Computed values

DFT-PBEsol gives BaNi2P2 (I4/mmm) (external pressure of 3 GPa) a mean atomic volume of 17.1 Å^3/atom.

DFT-HSE06 predicts that PbSi7C2Ge6 (Imm2) has a near-Fermi-level density of states (DOS, window half-width ≈ 0.4 eV) of 0.152 states/eV per atom.